Computed values

Calculations on SrCuGe (I41md) with DFT-LDA yield a DOS within ~0.2 eV of E_F of 0.482 states/eV per atom.
Calculations on monoclinic AuAg4In (C2/m) with r²SCAN+SOC yield a DOS within ~0.2 eV of E_F of 0.291 states/eV per atom.
With r²SCAN, we obtain for the (11-20) surface of SrNiAl2 (R-3m) (6.3 Å film) (remark: doubtful) a DOS within ~0.2 eV of E_F of 0.751 states/eV per atom.
Calculations on the tetragonal NiCu2Zn3(110) surface (P4/mmm) (5.6 Å thick film) with MS1 (remark: doubtful) yield a DOS within ~0.2 eV of E_F of 0.410 states/eV per atom.
Calculations on tetragonal Cu8Sn (I4/mmm) with HISS (remark: doubtful) yield a DOS within ~0.2 eV of E_F of 0.184 states/eV per atom.
Calculations on the rhombohedral Fe2Ir3(10-11) surface (R-3m) (9.2 Å thick film) with GGA-PBEsol yield a DOS within ~0.2 eV of E_F of 1.249 states/eV per atom, an electron spin polarization in an energy window around E_F of -1.03 % and a largest on-site spin moment of 2.728 μ_B.
Calculations on a (010)-cut slab of BaSr2Ga2Si2 (~12 Å thick, indexed on the ordered crystal's axes) with HSE yield a DOS within ~0.2 eV of E_F of 0.382 states/eV per atom.
Calculations on hexagonal CaNbB4 (P6/mmm) with HSE yield a DOS within ~0.2 eV of E_F of 0.294 states/eV per atom.
With r²SCAN, we obtain for the trigonal Ta2NbC3(10-10) surface (P-3m1) (5.4 Å thick film) a DOS within ~0.2 eV of E_F of 0.343 states/eV per atom.
With HSE, we obtain for the monoclinic WIr3Co2(110) surface (C2/m) (10.1 Å thick film) a DOS within ~0.2 eV of E_F of 0.415 states/eV per atom, an electron spin polarization in an energy window around E_F of 5.81 % and a largest on-site spin moment of 2.489 μ_B.
With vdW-DF-cx, we obtain for the tetragonal AuCuIn(001) surface (I4/mmm) (20.4 Å thick film) (remark: doubtful) a DOS within ~0.2 eV of E_F of 0.331 states/eV per atom.
Calculations on tetragonal IrCoPtAl (P4mm) with DFT-LDA yield a DOS within ~0.2 eV of E_F of 0.900 states/eV per atom, a mean magnitude of the group velocity on the Fermi surface of 2.838 10⁵ m/s, an electron spin polarization in an energy window around E_F of -55.65 % and a largest on-site spin moment of 1.839 μ_B.
With SOGGA, we obtain for the tetragonal Sc5Sb4S(110) surface (I4/mmm) (11.4 Å thick film) a DOS within ~0.2 eV of E_F of 0.278 states/eV per atom.
Calculations on an atomically thin sheet of rhombohedral V3CrSe8 (R-3m) (number of layers: 2) with r²SCAN yield a DOS within ~0.2 eV of E_F of 0.516 states/eV per atom, an electron spin polarization in an energy window around E_F of 80.97 % and a largest on-site spin moment of 2.792 μ_B.
Calculations on the trigonal K2NbCl6(0001) surface (P-3m1) (11.3 Å thick film) with DFT-LDA yield a DOS within ~0.2 eV of E_F of 1.086 states/eV per atom.
With HSE12s, we obtain for the tetragonal Ag3Cu7(110) surface (P4/mmm) (4.0 Å thick film) (remark: doubtful) a DOS within ~0.2 eV of E_F of 0.237 states/eV per atom.